DFT results

formula  symmetry  case  theory  lowest optical phonon at the zone centre (negative if imaginary) [cm⁻¹]
ZrTe  P4/nmm  -2.4% biaxial strain in the (001) plane  rVV10  74.34